Calculated properties

Formula  Case  Method  Remark  Result
alpha-Al$_2$O$_3$  H at an interstitial site complexed with a Ge-on-Al substitution, ground-state configuration in each charge state  DD-r2SCAN  not checked against measurements  relaxation volume for q = -1, E$_F$ at the VBM 12.1 Å³; charge-state -1 relaxation volume, Fermi level pinned to the conduction band edge 4.0 Å³
ZrO$_2$, polar orthorhombic phase (Pca21)  (111) film, ε$_{biax}$ = 0%, homogeneous ferroelectric switching, oxygen-crossing path, Pbcm intermediate structure  HSE06 on r2SCAN+rVV10 geometries  not checked against measurements  switching barrier E$_b$ 166.5 meV per formula unit
adsorbate-free Cu(100)  O atom (in ClMoO2; bonded to Mo, and to 2 Cu of the surface) of reacted MoO2Cl2 (split into ClMoO2 (on Cu) and Cl (on Cu)), surface coverage 0.99 nm⁻²  PBEsol ΔSCF on r2SCAN+rVV10 geometries  not checked against measurements; other products may be lower  O 1s CLS vs. Mo-bonded O in gas-phase MoO$_2$Cl$_2$ (WF of the adsorbate-free surface added) -3.19 eV
gaseous HfCl3(NH2)⁻  doublet, anion of: amidotrichlorohafnium  ωB97X-D3(BJ)  -  shortest central atom–ligand distance d(Hf–Cl) 2.441 angstrom; longest Hf(center)–Cl(ligand) distance 2.458 angstrom; internuclear separation R(Hf–N) 2.066 angstrom; minimum Cl-Hf-Cl angle 95 °; largest Cl–Hf–Cl bond angle 161 °; narrowest Cl–Hf–N angle 91 °